Task: estimate the r2SCAN+rVV10 result for Si$_{0.5}$Ge$_{0.5}$(100)-(2×1) with one H per dimer atom, after Br substitution of 1.6 H per nm² (1.23 nm² supercell) (remark: from a provisional projection; one random arrangement of the alloy).
Answer: ICOHP_avg of unbroken back bonds to Ge and Si (pre-modification, surface Si that bonds to 1 added Br) -5.31 eV and avg. ICOHP of intact Si–Ge/Si–Si back bonds, after modification, surface Si with 1 added Br -5.29 eV